Calculated properties

crystal, system, functional, remark, result
"a rearranged form of amorphous SiO2 with OH, after replacing 2.8 OH per nm² by Cl", 1.45 nm² cell, r2SCAN+rVV10, "a rebuilt layer, which a real surface needn't reach; one patch of a glass that a learned potential made", mean Bader charge (added Cl bonded to 1 Si) -0.78 e; mean Cl-Si bond length (added Cl bonded to 1 Si) 2.013 Å
"Al–Ar pair (neutral atoms, isolated)", lowest-energy spin-unrestricted solution found, scalar-relativistic r2SCAN, -, expectation value of S² (0.4 Å apart) 0.77; expectation value of S² (0.45 Å apart) 3.76; expectation value of S² (0.5 Å apart) 3.76; expectation value of S² (0.6 Å apart) 0.75; expectation value of S² (0.7 Å apart) 0.75; expectation value of S² (0.8 Å apart) 0.75